Calculated properties

crystal; space group; functional; result
triclinic CaFeV(P₂O₇)₂; P1; r2SCAN+U; "electron density-of-states effective mass 17 m_e; electron effective density of states (Nc) at 300 K 1.8e+21 cm⁻³; energy separation to the next conduction band of the same spin 0.04 eV; exchange splitting between the conduction band minima of the two spin channels 1.72 eV; effective mass of a hole (m*h) 18 m_e; hole DOS mass mdh 8.2 m_e"
hexagonal MgSe₂; P6₃/mmc; r2SCAN+rVV10; "electron density-of-states effective mass 0.13 m_e; electron effective density of states (Nc) at 300 K 1.2e+18 cm⁻³; CB1–CB2 separation 2.39 eV; effective mass of a hole (m*h) 0.72 m_e; hole DOS mass mdh 3.5 m_e; Nv at 300 K 1.6e+20 cm⁻³"
triclinic C₂₈H₁₈Cl₆; P-1; r2SCAN+rVV10; "electron density-of-states effective mass 5.8 m_e; electron effective density of states (Nc) at 300 K 3.5e+20 cm⁻³; CB1–CB2 separation 0.02 eV; effective mass of a hole (m*h) 4.7 m_e; hole DOS mass mdh 7.9 m_e; Nv at 300 K 5.6e+20 cm⁻³"
orthorhombic CaAgScTe₃; Cmcm; r2SCAN+rVV10; "electron density-of-states effective mass 1.0 m_e; electron effective density of states (Nc) at 300 K 2.5e+19 cm⁻³; CB1–CB2 separation 0.00 eV; effective mass of a hole (m*h) 0.52 m_e; hole DOS mass mdh 0.99 m_e; Nv at 300 K 2.5e+19 cm⁻³"